Computed values

| Formula | Case | Theory | Remark | Result |
|---|---|---|---|---|
| gaseous TiCl4(NMe3) | name: tetrachloro(trimethylamine)titanium | ωB97M-V//ωB97X-D3(BJ) | - | proportion of N 2p character in the vertically ionised molecular orbital 46 %; proportion of Cl 3p character in the vertically ionised molecular orbital 27 %; proportion of H 1s character in the vertically ionised molecular orbital 14 %; proportion of C 2p character in the vertically ionised molecular orbital 6 %; root-mean-square (RMS) radius of the orbital from which the electron is removed in vertical ionization 2.3 Å |
| gaseous In(Me-amd) | name: (N,N'-dimethylacetamidinato)indium | ωB97M-V//ωB97X-D3(BJ) | - | proportion of N 2p character in the vertically ionised molecular orbital 87 %; proportion of H 1s character in the vertically ionised molecular orbital 10 %; root-mean-square (RMS) radius of the orbital from which the electron is removed in vertical ionization 1.8 Å |
| gaseous WO2(NMe2)2 | name: bis(dimethylamido)dioxotungsten | ωB97M-V//ωB97X-D3(BJ) | - | proportion of N 2p character in the vertically ionised molecular orbital 74 %; proportion of H 1s character in the vertically ionised molecular orbital 16 %; proportion of O 2p character in the vertically ionised molecular orbital 5 %; root-mean-square (RMS) radius of the orbital from which the electron is removed in vertical ionization 2.3 Å |
| gaseous SnCl3(NEt2) | name: trichloro(diethylamido)tin | ωB97M-V//ωB97X-D3(BJ) | - | proportion of N 2p character in the vertically ionised molecular orbital 69 %; proportion of H 1s character in the vertically ionised molecular orbital 11 %; proportion of C 2p character in the vertically ionised molecular orbital 9 %; proportion of Cl 3p character in the vertically ionised molecular orbital 4 %; root-mean-square (RMS) radius of the orbital from which the electron is removed in vertical ionization 1.6 Å |
| gaseous Si(NMe2)4 | name: tetrakis(dimethylamino)silane | ωB97M-V//ωB97X-D3(BJ) | - | proportion of N 2p character in the vertically ionised molecular orbital 77 %; proportion of H 1s character in the vertically ionised molecular orbital 18 %; root-mean-square (RMS) radius of the orbital from which the electron is removed in vertical ionization 2.4 Å |
| gaseous ZnH(NEtMe) | name: (ethylmethylamido)hydridozinc | ωB97M-V//ωB97X-D3(BJ) | - | proportion of N 2p character in the vertically ionised molecular orbital 75 %; proportion of H 1s character in the vertically ionised molecular orbital 18 %; root-mean-square (RMS) radius of the orbital from which the electron is removed in vertical ionization 1.5 Å |
| gaseous GeCl3(NHtBu) | name: (tert-butylamino)trichlorogermane | ωB97M-V//ωB97X-D3(BJ) | - | proportion of N 2p character in the vertically ionised molecular orbital 71 %; proportion of C 2p character in the vertically ionised molecular orbital 14 %; proportion of Cl 3p character in the vertically ionised molecular orbital 7 %; root-mean-square (RMS) radius of the orbital from which the electron is removed in vertical ionization 1.7 Å |
| gaseous GeMe3(NEtMe) | name: (ethylmethylamino)trimethylgermane | ωB97M-V//ωB97X-D3(BJ) | - | proportion of N 2p character in the vertically ionised molecular orbital 70 %; proportion of C 2p character in the vertically ionised molecular orbital 14 %; proportion of H 1s character in the vertically ionised molecular orbital 12 %; root-mean-square (RMS) radius of the orbital from which the electron is removed in vertical ionization 1.7 Å |
| gaseous SnMe3(NC4H8) | name: trimethyl(pyrrolidino)tin | ωB97M-V//ωB97X-D3(BJ) | - | proportion of N 2p character in the vertically ionised molecular orbital 71 %; proportion of H 1s character in the vertically ionised molecular orbital 15 %; proportion of C 2p character in the vertically ionised molecular orbital 9 %; root-mean-square (RMS) radius of the orbital from which the electron is removed in vertical ionization 1.6 Å |
| gaseous TaCl4(NSi2H6) | name: tetrachloro(disilylamido)tantalum | ωB97M-V//ωB97X-D3(BJ) | - | proportion of N 2p character in the vertically ionised molecular orbital 53 %; proportion of Cl 3p character in the vertically ionised molecular orbital 21 %; proportion of H 1s character in the vertically ionised molecular orbital 18 %; root-mean-square (RMS) radius of the orbital from which the electron is removed in vertical ionization 2.2 Å |
| gaseous TiCl3(NH2) | name: amidotrichlorotitanium | ωB97M-V//ωB97X-D3(BJ) | - | proportion of N 2p character in the vertically ionised molecular orbital 67 %; proportion of Cl 3p character in the vertically ionised molecular orbital 26 %; proportion of Ti 3d character in the vertically ionised molecular orbital 6 %; root-mean-square (RMS) radius of the orbital from which the electron is removed in vertical ionization 1.8 Å |
| gaseous SiF3(NEt2) | name: (diethylamino)trifluorosilane | ωB97M-V//ωB97X-D3(BJ) | - | proportion of N 2p character in the vertically ionised molecular orbital 68 %; proportion of C 2p character in the vertically ionised molecular orbital 14 %; proportion of H 1s character in the vertically ionised molecular orbital 8 %; root-mean-square (RMS) radius of the orbital from which the electron is removed in vertical ionization 1.6 Å |
| gaseous Mo(NtBu)2Cl2 | name: bis(tert-butylimido)dichloromolybdenum | ωB97M-V//ωB97X-D3(BJ) | - | proportion of N 2p character in the vertically ionised molecular orbital 68 %; proportion of C 2p character in the vertically ionised molecular orbital 12 %; proportion of Cl 3p character in the vertically ionised molecular orbital 7 %; proportion of Mo 4d character in the vertically ionised molecular orbital 6 %; root-mean-square (RMS) radius of the orbital from which the electron is removed in vertical ionization 2.2 Å |
| gaseous InCl(NMe2)2 | name: chlorobis(dimethylamido)indium | ωB97M-V//ωB97X-D3(BJ) | - | proportion of N 2p character in the vertically ionised molecular orbital 76 %; proportion of H 1s character in the vertically ionised molecular orbital 18 %; root-mean-square (RMS) radius of the orbital from which the electron is removed in vertical ionization 2.1 Å |
| gaseous Sn(NHMe)(NEtMe) | name: (ethylmethylamido)(methylamido)tin | ωB97M-V//ωB97X-D3(BJ) | - | proportion of N 2p character in the vertically ionised molecular orbital 76 %; proportion of H 1s character in the vertically ionised molecular orbital 12 %; proportion of C 2p character in the vertically ionised molecular orbital 6 %; root-mean-square (RMS) radius of the orbital from which the electron is removed in vertical ionization 1.8 Å |
| gaseous NiPr | name: isopropylnitrene | ωB97M-V//ωB97X-D3(BJ) | - | proportion of N 2p character in the vertically ionised molecular orbital 74 %; proportion of C 2p character in the vertically ionised molecular orbital 21 %; root-mean-square (RMS) radius of the orbital from which the electron is removed in vertical ionization 1.4 Å |
| gaseous AlMe2(NiPr2) | name: (diisopropylamido)dimethylaluminium | ωB97M-V//ωB97X-D3(BJ) | - | proportion of N 2p character in the vertically ionised molecular orbital 71 %; proportion of C 2p character in the vertically ionised molecular orbital 14 %; proportion of Al 3p character in the vertically ionised molecular orbital 6 %; root-mean-square (RMS) radius of the orbital from which the electron is removed in vertical ionization 1.6 Å |
| gaseous Nb(NH2)5 | name: pentaamidoniobium | ωB97M-V//ωB97X-D3(BJ) | - | proportion of N 2p character in the vertically ionised molecular orbital 96 %; root-mean-square (RMS) radius of the orbital from which the electron is removed in vertical ionization 2.3 Å |
| gaseous BMe2(NHMe) | name: dimethyl(methylamino)borane | ωB97M-V//ωB97X-D3(BJ) | - | proportion of N 2p character in the vertically ionised molecular orbital 68 %; proportion of H 1s character in the vertically ionised molecular orbital 14 %; proportion of B 2p character in the vertically ionised molecular orbital 9 %; proportion of C 2p character in the vertically ionised molecular orbital 7 %; root-mean-square (RMS) radius of the orbital from which the electron is removed in vertical ionization 1.5 Å |
| gaseous ScCl2(NEtMe) | name: dichloro(ethylmethylamido)scandium | ωB97M-V//ωB97X-D3(BJ) | - | proportion of N 2p character in the vertically ionised molecular orbital 65 %; proportion of H 1s character in the vertically ionised molecular orbital 13 %; proportion of Sc 3d character in the vertically ionised molecular orbital 10 %; proportion of C 2p character in the vertically ionised molecular orbital 7 %; fraction of the vertically ionized orbital outside the occupied free-atom shells 4 %; root-mean-square (RMS) radius of the orbital from which the electron is removed in vertical ionization 1.6 Å |
| gaseous Ge(NMe2)4 | name: tetrakis(dimethylamino)germane | ωB97M-V//ωB97X-D3(BJ) | - | proportion of N 2p character in the vertically ionised molecular orbital 78 %; proportion of H 1s character in the vertically ionised molecular orbital 18 %; root-mean-square (RMS) radius of the orbital from which the electron is removed in vertical ionization 2.2 Å |
| gaseous Ga(NEt2) | name: (diethylamido)gallium | ωB97M-V//ωB97X-D3(BJ) | - | proportion of N 2p character in the vertically ionised molecular orbital 70 %; proportion of H 1s character in the vertically ionised molecular orbital 17 %; proportion of Ga 4p character in the vertically ionised molecular orbital 8 %; root-mean-square (RMS) radius of the orbital from which the electron is removed in vertical ionization 1.5 Å |
| gaseous Ni(OH)(Me-amd) | name: (N,N'-dimethylacetamidinato)(hydroxo)nickel | ωB97M-V//ωB97X-D3(BJ) | - | proportion of N 2p character in the vertically ionised molecular orbital 78 %; proportion of H 1s character in the vertically ionised molecular orbital 9 %; proportion of Ni 3d character in the vertically ionised molecular orbital 7 %; root-mean-square (RMS) radius of the orbital from which the electron is removed in vertical ionization 1.8 Å |
| gaseous Se(NMe2)2 | name: bis(dimethylamido)selenium | ωB97M-V//ωB97X-D3(BJ) | - | proportion of N 2p character in the vertically ionised molecular orbital 78 %; proportion of H 1s character in the vertically ionised molecular orbital 18 %; root-mean-square (RMS) radius of the orbital from which the electron is removed in vertical ionization 2.1 Å |
| gaseous LaBr2(NH2) | name: amidodibromolanthanum | ωB97M-V//ωB97X-D3(BJ) | - | proportion of N 2p character in the vertically ionised molecular orbital 86 %; proportion of La 5d character in the vertically ionised molecular orbital 9 %; root-mean-square (RMS) radius of the orbital from which the electron is removed in vertical ionization 1.3 Å |
| gaseous Si(NCO)4 | name: tetrakis(isocyanato)silane | ωB97M-V//ωB97X-D3(BJ) | - | proportion of N 2p character in the vertically ionised molecular orbital 62 %; proportion of O 2p character in the vertically ionised molecular orbital 33 %; root-mean-square (RMS) radius of the orbital from which the electron is removed in vertical ionization 2.8 Å |
| gaseous NHMe | name: methylaminyl radical | ωB97M-V//ωB97X-D3(BJ) | spin-contaminated | proportion of N 2p character in the vertically ionised molecular orbital 81 %; proportion of H 1s character in the vertically ionised molecular orbital 13 %; proportion of C 2p character in the vertically ionised molecular orbital 4 %; root-mean-square (RMS) radius of the orbital from which the electron is removed in vertical ionization 1.2 Å |
| gaseous GaMe2(NEtMe) | name: (ethylmethylamido)dimethylgallium | ωB97M-V//ωB97X-D3(BJ) | - | proportion of N 2p character in the vertically ionised molecular orbital 71 %; proportion of H 1s character in the vertically ionised molecular orbital 14 %; proportion of C 2p character in the vertically ionised molecular orbital 7 %; proportion of Ga 4p character in the vertically ionised molecular orbital 6 %; root-mean-square (RMS) radius of the orbital from which the electron is removed in vertical ionization 1.5 Å |
| gaseous ScBr2(NH2) | name: amidodibromoscandium | ωB97M-V//ωB97X-D3(BJ) | - | proportion of N 2p character in the vertically ionised molecular orbital 86 %; proportion of Sc 3d character in the vertically ionised molecular orbital 11 %; root-mean-square (RMS) radius of the orbital from which the electron is removed in vertical ionization 1.2 Å |
| gaseous SiCl(NH2)3 | name: triaminochlorosilane | ωB97M-V//ωB97X-D3(BJ) | - | proportion of N 2p character in the vertically ionised molecular orbital 95 %; root-mean-square (RMS) radius of the orbital from which the electron is removed in vertical ionization 1.9 Å |
| gaseous Si(NMe2)3(NEtMe) | name: tris(dimethylamino)(ethylmethylamino)silane | ωB97M-V//ωB97X-D3(BJ) | - | proportion of N 2p character in the vertically ionised molecular orbital 77 %; proportion of H 1s character in the vertically ionised molecular orbital 16 %; proportion of C 2p character in the vertically ionised molecular orbital 5 %; root-mean-square (RMS) radius of the orbital from which the electron is removed in vertical ionization 2.4 Å |
| gaseous AlCl2(NEt2) | name: dichloro(diethylamido)aluminium | ωB97M-V//ωB97X-D3(BJ) | - | proportion of N 2p character in the vertically ionised molecular orbital 69 %; proportion of C 2p character in the vertically ionised molecular orbital 12 %; proportion of H 1s character in the vertically ionised molecular orbital 8 %; proportion of Al 3p character in the vertically ionised molecular orbital 4 %; root-mean-square (RMS) radius of the orbital from which the electron is removed in vertical ionization 1.6 Å |